Simulation summary

* isolated slab with 6 metal-atom layers built from bulk ferroelectric Pca21 HfO2 in the (111) orientation, P ∥ c, 1 OH⁻ (positive face) and 1 H⁺ (negative face) per 45 Å² cell, with 2 Gd in place of Hf and 1 missing O, dopants in the midplane layers: PBEsol on r²SCAN+rVV10 geometries (remark: not checked against measurements; the doped film is only metastable; sensitive to the arrangement of H; its sign can depend on which middle layer the dopants took) doping-induced change in the vacuum level difference (positive polar surface minus negative polar surface) 0.05 eV
* t-Hf0.5Zr0.5O2 (101) slab in vacuum (P42/nmc, 6 cation layers), indexed on a 3.6 × 3.6 × 5.2 Å cell, Hf and Zr in alternate planes, with 2 H2O taken up on each face, doped with 1 Ge for Hf per 45 Å² cell, dopants in the middle layers: r²SCAN+rVV10 (remark: not checked against measurements; sensitive to the arrangement of H; its sign can depend on which middle layer the dopants took) change in vacuum level difference upon doping (initially higher-E_vac face minus initially lower-E_vac face) -0.09 eV